When Zn3FeCr8Se16 [R3m] is calculated with r2SCAN, the electric field gradient (EFG) V_zz at iron nuclei is -14.3 ×10²¹ V/m² and the electric field gradient asymmetry η at the iron nucleus is 0.04.
We ran r2SCAN on Cu2Si [C2/c, no. 15] and found that its C44 is 35.5 GPa, its C55 is 48.1 GPa, its C66 is 69.2 GPa, its C15 is 12.7 GPa, its C25 is -1.4 GPa and its C35 is -5.7 GPa.
We ran r2SCAN on VMo5 [Cmmm, no. 65] and found that its wavelength of the dip in R(λ) is 400 nm and its reflectivity at the bottom of the spectral dip is 55 %.
We ran r2SCAN on SrPdPtSn2 [I-4m2, no. 119] and found that its unscreened intraband plasma energy is 5.32 eV, its lowest principal unscreened plasma frequency is 5.14 eV, its lowest plasmon energy ħω_pl is 11.73 eV, its −Re(ε)/Im(ε) at a wavelength of 633 nm is 0.54, its solar absorptance of an opaque sample is 39 % and its luminous transmittance T_lum for a 10 nm thin film is 48 %.
When K2Zn3RuF12 [R-3m, no. 166] is calculated with r2SCAN shifted to the HSE06 gap, the calculated absorption edge offset above E_g is 0.03 eV, the absorption threshold for vertical transitions at α = 10 μm⁻¹ is 4.98 eV, the α at 589 nm (direct transitions only) is 0.00 per μm and the maximum theoretical PV efficiency for a 0.5-micrometer-thick absorber (direct absorption only) is 2.0 %.
When CuFeCm2O6 [P21/c, no. 14] is calculated with r2SCAN+U, the Cm 5f orbital occupancy per atom is 7.1, the center of gravity of occupied Cm 5f states relative to the valence band edge E_v is -1.01 eV, the occupation n_2p per O atom is 4.9 and the centroid of the occupied O 2p PDOS (E_VBM = 0) is -2.89 eV.
We ran r2SCAN on antimony-121 Mössbauer spectra of half-Heusler MnPdSb [F-43m, no. 216] and found that its Sb Mössbauer shift δ (w.r.t. InSb) is 1.16 mm/s and its Sb Mössbauer quadrupole coupling constant e²qQ is 0.00 mm/s.
We ran r2SCAN+rVV10 on BaZn [P63/mmc, no. 194] and found that its electric field gradient (EFG) V_zz at barium nuclei is 1.06 ×10²¹ V/m², its electric field gradient asymmetry η at the barium nucleus is 0.00, its Ba NQCC (absolute value) is 6.06 MHz and its highest Ba NQR frequency is 3.03 MHz.